Simulation summary

compound & space group & system & functional & result \\
\hline
gallium aluminum arsenide (Ga7AlAs8) & F-43m & zirconium substitutional on aluminum (Zr(Al)), an ordered alloy & HSE06 & d_min(Zr–As), q = +1 2.57 angstrom; off-center displacement of Zr (charge state +1) 0.11 angstrom \\
indium aluminum arsenide (InAl3As4) & P-43m & zirconium substitutional on aluminum (Zr(Al)), an ordered alloy & DD-RSH-CAM & d_min(Zr–As), q = +1 2.59 angstrom; off-center displacement of Zr (charge state +1) 0.02 angstrom; d_min(Zr–As), q = -1 2.63 angstrom; off-center displacement of Zr (charge state -1) 0.05 angstrom \\